DFT results

- the reaction Ni(PF3)4* → Ni(PF3)3* + PF3* on Si-terminated NiSi2(111): RPBE//rev-vdW-DF2 (remark: this method puts whole depositions too far uphill) reaction energy (each species adsorbed separately) 0.61 eV
- dissociation of adsorbed CNC(CH3)NC into adsorbed CNC(CH2)NC and H on the Co/Si-terminated CoSi(100) surface: optB88-vdW//rev-vdW-DF2 (remark: not checked against measurements) reaction energy (each species adsorbed separately) 0.21 eV
- dissociation of adsorbed CH3C(C)CH2 into adsorbed CH3C(C)CH and H on Ru(0001): rev-vdW-DF2 (remark: not checked against measurements) reaction energy (each species adsorbed separately) -0.24 eV
- the reaction CH3C* → CH3* + C* on Si-terminated TaSi2(10-12): rev-vdW-DF2 (remark: not checked against measurements; the surface itself rearranges) reaction energy (each species adsorbed separately) 0.57 eV
- bare Mo(110) slab, reaction Ru(tmm)(CO)3 → C7H5O3Ru* + H* (by C-H scission; Ru(tmm)(CO)3 = tricarbonyl(trimethylenemethane)ruthenium) at a full inhibitor layer of ethanol (bound by EtOH → C2H5O* + ½ H2; 5.9 per nm²), 1.54 nm² of surface per supercell: rev-vdW-DF2//r²SCAN+rVV10 (remark: not checked against measurements; the inhibitors move aside, over an unknown barrier) reaction energy (from the separated reactants to the adsorbed products) -0.23 eV
- otherwise clean Si(001)-(2×1) with all first-layer atoms being Ge, reaction Ge2H5* → GeH2* + GeH3* (decomposition of an adsorbed fragment; the group's GeH3 moves to a surface Ge atom that is three or more bonds from its site, and its Ge atom bonds to a surface Ge atom that is bonded to its site) at the two atoms of one dimer (Ge-Ge2H5 and Ge-H), slab model with a 2.36 nm² lateral cell: r²SCAN+rVV10 (remark: not checked against measurements; other bonds change too) reaction energy -0.65 eV
- hydroxylated monoclinic HfO2(-111), with 2.3 terminal OH and 2.3 bridging OH per nm², reaction OH* + MeSO3H → O3SMe* + H2O (surface group's replacement), 1.31 nm² cell: r²SCAN+rVV10 (remark: not checked against measurements) reaction energy (from the separated reactants to the separated products) -1.29 eV, reaction energy (from the separated reactants to the separated products, at the best site found) -1.72 eV, reaction energy (from the separated reactants to the adsorbed products, before desorption) -2.62 eV, desorption energy of the gaseous product 1.33 eV
- the reaction CH2CH* → CH2C* + H* on Ni/Si-terminated NiSi(111): optB88-vdW//rev-vdW-DF2 (remark: not checked against measurements) reaction energy (each species adsorbed separately) 0.43 eV
- Si(111), with one H on each top Si atom, etch step (*Si)GeH2F → *SiF + GeH2(g) (GeH2 leaving), 1.15 nm² cell: HSE06-D3(BJ)//r²SCAN+rVV10 with a ωB97M-V cluster correction (remark: r2SCAN+rVV10 missed its lab check on desorption) reaction energy (to the separated products) 1.46 eV
- reaction Al(Me-amd)(CH3)2* → Al(CH3)2* + Me-amd* on Al-terminated RuAl(100), Me-amd: N,N'-dimethylacetamidinate: RPBE//rev-vdW-DF2 (remark: this method puts whole depositions too far uphill) reaction energy (each species adsorbed separately) -0.42 eV
- decomposition of adsorbed MoO2(HBr)(NH) to adsorbed MoO2(NH) and HBr over the Mo/N-terminated (001) surface of β-Mo2N: RPBE//rev-vdW-DF2 (remark: this method puts whole depositions too far uphill) reaction energy (each species adsorbed separately) -0.04 eV
- amorphous WO3 with an OH density of 4.1 nm⁻², as a model of native W oxide, reaction Hf(OtBu)4 → Hf(OtBu)3* + OtBu* (Hf(OtBu)4 = tetrakis(tert-butoxo)hafnium), 1.46 nm² of surface per supercell: rev-vdW-DF2//r²SCAN+rVV10 (remark: not checked against measurements; one patch of a glass that a learned potential made) reaction energy (from the separated reactants to the adsorbed products) -1.32 eV
- dissociation of adsorbed C2H5 into adsorbed CH3 and CH2 on Si-terminated ZrSi2(021) (lattice parameters c < a < b): RPBE//rev-vdW-DF2 (remark: not checked against measurements) reaction energy (each species adsorbed separately) -0.01 eV
- SiCl3N(CH3)2* dissociation to N(CH3)2* and SiCl3* on the silicon-terminated hexagonal MoSi2(10-11) surface: rev-vdW-DF2 (remark: not checked against measurements) reaction energy (each species adsorbed separately) -0.51 eV
- *CH3C(O)CHC(CH2)O → *CH3CCHC(CH2)O + *O on theta-CuAl2(001) (Al-terminated): rev-vdW-DF2 (remark: not checked against measurements) reaction energy (each species adsorbed separately) -1.12 eV
- Ti(CH2)Cl3(a) → TiCl3(a) + CH2(a) on the Si-terminated (111) surface of TiSi2 with the C54 structure: RPBE//rev-vdW-DF2 (remark: this method puts whole depositions too far uphill) reaction energy (each species adsorbed separately) -0.13 eV
- the reaction CHOH* → COH* + H* on Cu(111): rev-vdW-DF2 (remark: not checked against measurements) reaction energy (each species adsorbed separately) 0.13 eV
- reaction Al(CH3)2(Cp)* → Al(CH3)2* + (Cp)* on Al-terminated Al3Ta(110): rev-vdW-DF2 (remark: this method puts whole depositions too far uphill) reaction energy (each species adsorbed separately) 0.07 eV
- CHCHCH(a) → C2H2(a) + CH(a), CoAl(110), Al/Co termination: rev-vdW-DF2 (remark: not checked against measurements) reaction energy (each species adsorbed separately) -0.81 eV
- the reaction CH* + O* → OH* + C* on W(110): rev-vdW-DF2 (remark: not checked against measurements) reaction energy (each species adsorbed separately) 1.39 eV
- dissociation of adsorbed CH3C(CH2)OH into adsorbed CH3C(CH)OH and H on Rh(111): RPBE//rev-vdW-DF2 (remark: not checked against measurements) reaction energy (each species adsorbed separately) -0.09 eV
- dissociation of adsorbed CH3CHCH into adsorbed CH3CCH and H on the Al/Sc-terminated Al3Sc(111) surface: rev-vdW-DF2 (remark: not checked against measurements) reaction energy (each species adsorbed separately) -0.30 eV
- amorphous Al2O3 with 7.2 OH per nm², reaction O-H* + Mo(NMe2)4 → O-Mo(NMe2)3* + HNMe2 (Mo(NMe2)4 = tetrakis(dimethylamido)molybdenum) at a full inhibitor layer of (dimethylamino)trimethylsilane (bound by SiMe3(NMe2) + H* → SiC3H9* + C2H7N; 2.7 per nm²), less one molecule per cell,, 1.11 nm² cell: optB88-vdW//r²SCAN+rVV10 (remark: not checked against measurements; one patch of a glass that a learned potential made; the slab has a lower form) reaction energy (from the separated reactants to the adsorbed products) -0.98 eV, reaction energy (from the separated reactants to the separated products) -0.72 eV
- Ti(CH3)I3(ads) → TiI3(ads) + CH3(ads) on γ-TiAl(110) with Al termination: RPBE//rev-vdW-DF2 (remark: this method puts whole depositions too far uphill) reaction energy (each species adsorbed separately) -0.03 eV